We ran r2SCAN on orthorhombic Hf2Ir3Si4 (#64) and found that its net magnetic moment μ is 0.00 μB per atom.
We ran r2SCAN on rhombohedral Zn3BeS4 (#160) and found that its compression modulus is 82 GPa.
When tetragonal In2SnTe (#122) is calculated with HSE06, the calculated smallest direct band-gap energy Eg,dir is 0.34 eV and the calculated band gap in the presence of spin-orbit coupling is 0.14 eV.
When the (100) surface of Cu2HgSnTe2Se2 (C2) is calculated with r²SCAN+rVV10, the ionization potential is 4.88 eV.
We ran r2SCAN on the (010) surface of orthorhombic MgSiN2 (Pna21) and found that its E_surf is 2.16 J m-2.
We ran PBEsol on ilmenite MgTiO3 and found that its calculated smallest direct band-gap energy Eg,dir is 3.65 eV. When it is measured, the band gap is 3.7 eV (298 K).
We ran r2SCAN on the (001) face of stannite-type Cu2HgGeS4 and found that its Ead (intact H2O, r2SCAN) is -0.42 eV.
When the (011) surface of NdAsO4 (P21/c) is calculated with G0W0 from r²SCAN, with the vacuum from r²SCAN (remark: 4f levels left out), the E_vac − E_CBM (G0W0, most stable face) is 2.08 eV and the ionisation potential of the most stable crystal face from one-shot GW is 9.24 eV.
When hexagonal CaPd2Pt3 (#191) is calculated with r2SCAN, the net magnetic moment μ is 0.00 μB per atom.
We ran r2SCAN on rhombohedral Sc4HfN4 (#166) and found that its compression modulus is 165 GPa.
When Sc3TaO7 (Amm2) is calculated with HSE06, the calculated band-gap energy is 5.22 eV.
We ran r2SCAN on Zr10C9 (C2/c) and found that its net magnetic moment μ is 0.00 μB per atom.
We ran HSE06 on Tl3(CO3)F (P63/m) and found that its calculated band-gap energy is 3.57 eV.
We ran r²SCAN, against HSE06's band edges on Na on Zn's site in Zn4V2O9 (P21) and found that its acceptor level above the VBM is 0.85 eV and its trap depth of the deepest defect level, relative to the nearest band edge is 0.85 eV.
We ran r2SCAN on monoclinic ordered ZnTe0.5S0.5 (#8) and found that its formation energy from the elements is -0.72 eV atom⁻¹.
When tetragonal Ni8Si (#139) is calculated with r2SCAN, the cell volume per atom is 10.4 A^3/atom.